Calculated properties

Formula, Space group, Method, Remark, net spin moment [μB/atom]
thallium gadolinium selenide (TlGdSe2), R-3m, DFT-r2SCAN, -, 0.0
Nb2AlB6, P6/mmm, r2SCAN+rVV10, -, 0.0
BaZr6O13, P-1, r2SCANh, -, 0.0
MgSeO4, Cmcm, r2SCAN+rVV10, -, 0.0
intermetallic Sr2CaRh, Pnma, r2SCAN+rVV10, -, 0.0
lithium barium telluride (Li2BaTe2), I4/mmm, r2SCAN+rVV10, -, 0.0
ZrSi2O6, C2/c, r2SCANh, -, 0.0
Ba2PaO4, Pbam, DFT-r2SCAN, the magnetic order is undecided, 0.1